DFT results

We ran r²SCAN+rVV10 on the band of the O-H stretch of weakly hydrogen-bonded OH bonded to Si (the lower in wavenumber of 2 such; 2 modes per cell) at the reacting site before the step O-H* + SiMe3(OMe) → O-SiMe2(OMe)* + CH4 on α-cristobalite SiO2(101) surface with 4.9 single silanol groups per nm² (1.6 nm² cell) (remark: such values missed their lab check in r2SCAN+rVV10; rough for a hydrogen-bonded group) and found that its Morse-corrected vibrational frequency is 3499 cm⁻¹.

When the band of the O-H stretch of hydrogen-bonded OH bonded to two Al (the lower in wavenumber of 2 such; one mode per cell) at the reacting site before the step O-H* + HfCl4 → O-HfCl3* + HCl on a-Al2O3 with 7.2 surface OH sites per nm² (1.1 nm² cell) is calculated with r²SCAN+rVV10 (remark: such values missed their lab check in r2SCAN+rVV10; one small patch, and a learned potential made the glass; other bonds also changed, which the equation doesn't show; rough for a hydrogen-bonded group), the Morse-corrected vibrational frequency is 3192 cm⁻¹.

When the band of the symmetric N-H stretch of weakly hydrogen-bonded NH2 bonded to Si (6 modes per cell) at the reacting site before the step N-H* + HfBr4 → N-HfBr3* + HBr on β-Si3N4(0001) with 6.0 NH2 and 6.0 NH per nm² (1.5 nm² cell) is calculated with r²SCAN+rVV10 (remark: such values missed their lab check in r2SCAN+rVV10; rough for a hydrogen-bonded group), the Morse-corrected vibrational frequency is 3340 cm⁻¹.

We ran r²SCAN+rVV10 on the band of the O-H stretch of weakly hydrogen-bonded OH bonded to two Hf (the lower in wavenumber of 2 such; one mode per cell) at the reacting site before the step O-H* + O-HfCl3* → (O)2HfCl2* + HCl (earlier: HfCl4 binds at O-H and loses Cl as HCl) on a-HfO2 with 6.7 surface OH sites per nm² (1.2 nm² cell) (remark: such values missed their lab check in r2SCAN+rVV10; one small patch, and a learned potential made the glass; rough for a hydrogen-bonded group) and found that its Morse-corrected vibrational frequency is 3469 cm⁻¹.

We ran r²SCAN+rVV10 on the band of the O-H stretch of weakly hydrogen-bonded OH bonded to three La (the higher in wavenumber of 2 such; one mode per cell) at the reacting site before the step O-HfCl3* + H2O → O-HfCl2(OH)* + HCl (earlier: HfCl4 binds at O-H and loses Cl as HCl) on hexagonal La2O3(0001) hydroxylated to 10.0 OH groups per nm² (1.2 nm² cell) (remark: such values missed their lab check in r2SCAN+rVV10; one of several forms of this termination; rough for a hydrogen-bonded group) and found that its Morse-corrected vibrational frequency is 3544 cm⁻¹.

We ran r²SCAN+rVV10 on the band of the O-H stretch of hydrogen-bonded OH bonded to two Zn (one mode per cell) at the reacting site after the step O-H* + O-ZnEt* → (O)2Zn* + C2H6 (earlier: ZnEt2 binds at O-H and loses Et as C2H6) on a-InGaZnO4 with 6.9 surface OH sites per nm² (1.2 nm² cell) (remark: such values missed their lab check in r2SCAN+rVV10; one small patch, and a learned potential made the glass; the product may have lower forms; rough for a hydrogen-bonded group) and found that its Morse-corrected vibrational frequency is 3466 cm⁻¹.